Calculated properties

r²SCAN linear response gives MnPSe3 [#148] a mean-field Néel temperature by linear response of 159 K.